DFT results

Calculations on NEt3 adsorbed on α-cristobalite SiO2(101) with 4.9 single silanols per nm² (coverage 0.61 per nm², intact) with ωB97M-V//r2SCAN+rVV10 (remark: the same calculation in r2SCAN+rVV10 missed its lab check) yield a binding energy to the surface (negative if bound) of -0.97 eV.
Calculations on benzaldehyde adsorbed on Si(100)-(2×1), with one Cl on each dimer atom (coverage 0.85 per nm², intact) with RPBE-D3//r2SCAN+rVV10 (remark: not checked against measurements; at best metastable, as a reacted form is lower in r2SCAN+rVV10) yield a binding energy to the surface (negative if bound) of -0.36 eV.